Simulation summary

At the N12 level, a free-standing 2D crystal of ordered W0.2Mo0.8S0.8Se1.2 (Cm) (1 ML) (remark: doubtful: it includes the strain energy of another functional's geometry) shows an E_f of -0.79 eV atom⁻¹.